Simulation summary

Bi3S2Te (space group #164), point defect P(S) (6-fold site), substitution level 1/12 / rVV10 / substitution energy E_sub: 1.37 eV
SiTi2 (space group #189), (10-10) facet, 17.7 Å thick / DFT-HSE06 / computed band gap: 0.00 eV